Computed values

W at the Σ7 (0001) twist grain boundary in hcp Ru (one solute atom per 1.33 nm²) was studied in RPBE (remark: the same calculation in r2SCAN missed its lab check), where its segregation energy from a substitutional site in bulk Ru (negative if bound) (most stable site) equals -0.15 eV.